ordered Cs₀.₇₅K₀.₂₅Cl (No. 123) was studied in HSE, where its calculated band gap Eg equals 6.53 eV.